Simulation summary

Q: What does r²SCAN-D4//ωB97X-D3(BJ) give for the gas-phase dissociative ionization e⁻ + TaCl4(hfac) → TaCl3(hfac)⁺ + Cl + 2 e⁻ (hfac: hexafluoroacetylacetonato) (remark: not checked against measurements)?
A: The reaction threshold energy from thermochemistry at 0 K is 10.75 eV.

Q: What does r²SCAN-D4//ωB97X-D3(BJ) give for dissociative electron ionisation of an isolated Ru(PF3)5 molecule into Ru(PF3)4⁺, neutral PF3 and 2 outgoing electrons (remark: not checked against measurements)?
A: The reaction threshold energy from thermochemistry at 0 K is 9.41 eV.

Task: estimate the r²SCAN-D4//ωB97X-D3(BJ) result for the gas-phase dissociative electron attachment e⁻ + VH(NHMe)3 → VH(NHMe)2 + NHMe⁻ (remark: not checked against measurements).
Answer: reaction threshold energy from thermochemistry at 0 K 2.94 eV

Q: What does B2GP-PLYP-D3(BJ)//ωB97X-D3(BJ) give for the gas-phase dissociative electron attachment e⁻ + Sc(iPr)Cl2 → Sc(iPr)Cl + Cl⁻ (remark: not checked against measurements)?
A: The reaction threshold energy from thermochemistry at 0 K is 1.89 eV.

Q: What does CCSD(T)//ωB97X-D3(BJ) give for the gas-phase dissociative ionization e⁻ + Sc(OH)(OEt)2 → Sc(OH)(OEt)⁺ + OEt + 2 e⁻ (remark: not checked against measurements; a structure keeps a stray imaginary mode)?
A: The reaction threshold energy from thermochemistry at 0 K is 10.89 eV.

Q: What does PBE0-D3(BJ)//ωB97X-D3(BJ) give for the gas-phase dissociative ionization e⁻ + Co(CO)2(NO)(SMe2) → Co(CO)(NO)(SMe2)⁺ + CO + 2 e⁻ (remark: not checked against measurements)?
A: The reaction threshold energy from thermochemistry at 0 K is 7.96 eV.

Task: estimate the r²SCAN-D4//ωB97X-D3(BJ) result for the gas-phase ion-pair formation e⁻ + Se(OH)(OtBu) → Se(OtBu)⁺ + OH⁻ + e⁻ (remark: not checked against measurements).
Answer: reaction threshold energy from thermochemistry at 0 K 9.22 eV

Task: estimate the B2GP-PLYP-D3(BJ)//ωB97X-D3(BJ) result for the gas-phase dissociative electron attachment e⁻ + Pd(OH)(dmap) → Pd(dmap) + OH⁻ (dmap: 1-dimethylamino-2-propoxo) (remark: not checked against measurements).
Answer: reaction threshold energy from thermochemistry at 0 K 1.22 eV

Q: What does CCSD(T)//ωB97X-D3(BJ) give for the gas-phase dissociative ionization e⁻ + MoCp(NH2)2 → Mo(NH2)2⁺ + Cp + 2 e⁻ (remark: not checked against measurements; a ground state's spin is unsure)?
A: The reaction threshold energy from thermochemistry at 0 K is 10.40 eV.

Q: What does PBE0-D3(BJ)//ωB97X-D3(BJ) give for the gas-phase dissociative electron attachment e⁻ + Hf(NiPr2)(OMe)3 → Hf(OMe)3⁻ + NiPr2 (remark: not checked against measurements)?
A: The reaction threshold energy from thermochemistry at 0 K is 3.52 eV.

Q: What does ωB97M-V//ωB97X-D3(BJ) give for the gas-phase ion-pair formation e⁻ + YCp2H → YCpH⁺ + Cp⁻ + e⁻ (remark: not checked against measurements)?
A: The reaction threshold energy from thermochemistry at 0 K is 8.25 eV.

Q: What does B2GP-PLYP-D3(BJ)//ωB97X-D3(BJ) give for the gas-phase ion-pair formation e⁻ + Sc(NH2)(NEtMe)2 → Sc(NH2)(NEtMe)⁻ + NEtMe⁺ (rearranged) + e⁻ (remark: not checked against measurements)?
A: The reaction threshold energy from thermochemistry at 0 K is 8.38 eV.

Q: What does ωB97M-V//ωB97X-D3(BJ) give for the gas-phase dissociative ionization e⁻ + GaH2(hmds) → GaH2 + hmds⁺ (rearranged) + 2 e⁻ (hmds: bis(trimethylsilyl)amido) (remark: not checked against measurements)?
A: The reaction threshold energy from thermochemistry at 0 K is 9.66 eV.

Q: What does ωB97M-V//ωB97X-D3(BJ) give for the gas-phase dissociative ionization e⁻ + Sn(iPr)(NMe2)3 → Sn(iPr)(NMe2)2 + NMe2⁺ (rearranged) + 2 e⁻ (remark: not checked against measurements)?
A: The reaction threshold energy from thermochemistry at 0 K is 8.29 eV.

Task: estimate the r²SCAN-D4//ωB97X-D3(BJ) result for the gas-phase dissociative electron attachment e⁻ + Sc(tBu)Cl2 → Sc(tBu)Cl⁻ (rearranged) + Cl (remark: not checked against measurements).
Answer: reaction threshold energy from thermochemistry at 0 K 4.52 eV

Task: estimate the CCSD(T)//ωB97X-D3(BJ) result for the gas-phase dissociative ionization e⁻ + AsCl2(NEt2) → AsCl2 + NEt2⁺ (rearranged) + 2 e⁻ (remark: not checked against measurements).
Answer: reaction threshold energy from thermochemistry at 0 K 7.75 eV

Task: estimate the r²SCAN-D4//ωB97X-D3(BJ) result for the gas-phase dissociative electron attachment e⁻ + SeCl(OSiMe3) → SeCl + OSiMe3⁻ (remark: not checked against measurements).
Answer: reaction threshold energy from thermochemistry at 0 K -0.07 eV

Q: What does PBE0-D3(BJ)//ωB97X-D3(BJ) give for the gas-phase ion-pair formation e⁻ + ScCp2(SH) → ScCp2⁺ + SH⁻ + e⁻ (remark: not checked against measurements)?
A: The reaction threshold energy from thermochemistry at 0 K is 6.75 eV.

Task: estimate the ωB97M-V//ωB97X-D3(BJ) result for the gas-phase dissociative electron attachment e⁻ + MgCp2(OH2) → MgCp2⁻ + H2O (remark: not checked against measurements).
Answer: reaction threshold energy from thermochemistry at 0 K 0.68 eV

Task: estimate the CCSD(T)//ωB97X-D3(BJ) result for the gas-phase dissociative electron attachment e⁻ + In(MeCp)Me → InMe + MeCp⁻ (remark: not checked against measurements).
Answer: reaction threshold energy from thermochemistry at 0 K -0.52 eV

Q: What does B2GP-PLYP-D3(BJ)//ωB97X-D3(BJ) give for the gas-phase dissociative ionization e⁻ + Pt(C2Me2)(CO)2 → Pt(C2Me2)(CO)⁺ + CO + 2 e⁻ (C2Me2: 2-butyne) (remark: not checked against measurements)?
A: The reaction threshold energy from thermochemistry at 0 K is 9.58 eV.

Task: estimate the r²SCAN-D4//ωB97X-D3(BJ) result for the gas-phase dissociative ionization e⁻ + TiCp(NMe2) → TiCp + NMe2⁺ (rearranged) + 2 e⁻ (remark: not checked against measurements; a ground state's spin is unsure).
Answer: reaction threshold energy from thermochemistry at 0 K 9.59 eV

Q: What does B2GP-PLYP-D3(BJ)//ωB97X-D3(BJ) give for the gas-phase dissociative ionization e⁻ + MgPhCl → MgPh⁺ + Cl + 2 e⁻ (remark: not checked against measurements)?
A: The reaction threshold energy from thermochemistry at 0 K is 11.33 eV.

Q: What does CCSD(T)//ωB97X-D3(BJ) give for the gas-phase ion-pair formation e⁻ + SbCl2(NMe2) → SbCl2⁻ + NMe2⁺ (rearranged) + e⁻ (remark: not checked against measurements; a ground state's spin is unsure)?
A: The reaction threshold energy from thermochemistry at 0 K is 6.32 eV.